DFT (PBEsol) predicts that perovskite BaTiO3 with 2 Na for Ba and 2 Nb for Ti in 8 formula units (one quasi-random cell, stress-free) (remark: not checked against measurements) has an energy relative to 0.75 perovskite BaTiO3 + 0.25 perovskite NaNbO3 of 55.7 meV per formula unit.